Task: estimate the DFT (PBE) result for the (100) surface of Al5P3Sb2 (I-4m2) (6.1 Å film) (remark: doubtful: it includes the strain energy of another functional's geometry).
Answer: surface energy σ 0.74 J m⁻²